CHCCC adsorbed on the Ru(0001) surface was studied in r2SCAN+rVV10//rev-vdW-DF2 (remark: the same calculation in rev-vdW-DF2 missed its lab check), where its formation energy relative to CH4(g) and H2(g) equals 5.44 eV.